DFT results

half-Heusler BiPdY was studied in r2SCAN, where its bulk elastic modulus equals 87 GPa.

Sr2CdBi2 (Cmc21) was studied in r2SCAN+rVV10, where its bulk elastic modulus equals 31 GPa.

CSY2 (R-3m) was studied in r2SCAN, where its bulk elastic modulus equals 110 GPa.

Within r2SCAN+rVV10, Nd2O2(SO4) (C2/c) is found to have a bulk elastic modulus of 127 GPa.

Within r2SCAN+rVV10, Fe2GeHf (Fm-3m) is found to have a bulk elastic modulus of 221 GPa.

Within r2SCAN+U, Cu2LuO4Sc (P-3m1) is found to have a bulk elastic modulus of 139 GPa.

Within r2SCAN, Ga6GeAs4TeSe4 (P1) is found to have a bulk elastic modulus of 48 GPa.

Au5K3Pd (P-3m1) was studied in r2SCAN, where its bulk elastic modulus equals 67 GPa.

Mg5O8Sc2 (I4/mmm) was studied in r2SCAN, where its bulk elastic modulus equals 166 GPa.

Within r2SCAN, Hf3N4Sc (Pm-3m) is found to have a bulk elastic modulus of 268 GPa.

ScAlO3 (C2/m) was studied in r2SCAN, where its bulk elastic modulus equals 170 GPa. When ScAlO3 (GdFeO3-type perovskite, Pnma) is measured, the bulk modulus is 218 GPa (isothermal, from high-pressure compression).

Within r2SCAN+U, F6MoTl3 (P21/c) is found to have a bulk elastic modulus of 34 GPa.